| Crystal | Space group | System | Theory | Remark | Result |
|---|---|---|---|---|---|
| B2 VRu | Pm-3m, no. 221 | - | HSE06 | - | DOS near EF (about ±0.4 eV) 1.152 states/eV per atom |
| As1 Ga4 In1 P4(010) surface | Cm, no. 8 | 7.9 Å thick film | PET-MAD-S 1.6 (machine-learned potential) | - | surface energy σ 0.76 J/m^2 |
| MnFe2Co | P-6m2 | (11-20) surface, 7.3 Å film | r2SCAN | doubtful | electron work function 3.94 eV |
| Bi2 Hf3 P2 Zr1 | P3m1, no. 156 | - | WC | doubtful: it includes the strain energy of another functional's geometry | formation enthalpy -0.94 eV per atom |